InP (F-43m), relaxed [100] tensile loading at a fixed hydrostatic pressure of 4 GPa, with the pressurized crystal as the stress and strain reference | PBEsol | true tensile stress at 1% strain 0.57 GPa | true tensile stress at 2.5% strain 1.48 GPa | true tensile stress at 5% strain 3.15 GPa | true tensile stress at 7.5% strain 4.99 GPa | true tensile stress at 10% strain 6.96 GPa | true tensile stress at 12.5% strain 9.02 GPa